Simulation summary

1. Cs$_{2}$PdBr$_{6}$ (space group P-3m1, no. 164): r2SCAN meta-GGA V$_{zz}$(Br) 58.22 10²¹ V/m², field-gradient asymmetry (V$_{xx}$ − V$_{yy}$)/V$_{zz}$ at the Br nucleus 0.08, ν$_{NQR}$(⁷⁹Br) 217.5 MHz, C$_{Q}$(⁷⁹Br) 434.6 MHz